Formula & Case & Theory & Remark & Core-level Se 3d binding-energy shift (relative to the perfect crystal) [eV] \\
\hline
cubic ZnSe & missing selenium atom, charge +2, atom: Se with 4 Zn at 2.37 to 2.49 Å, 4.0 Å from the defect & PBEsol ΔSCF on r2SCAN geometries & such values missed their lab check, which had only other elements & 0.72 \\